Crystal	System	Functional	Remark	out-of-plane IR intensity per cell [km/mol]
(101) surface of α-cristobalite SiO2 with 4.9 Q³ silanols/nm²	band of the O-H stretch of hydrogen-bonded OH bonded to Si (one mode per cell) at the reacting site before the step O-Ru(C5H5)* + H2O + H2O → O-Ru(OH)* + CpH + H2O (earlier: RuCp2 binds at O-H and loses Cp as CpH), in-plane cell area of 1.6 nm²	rev-vdW-DF2	not checked against measurements	23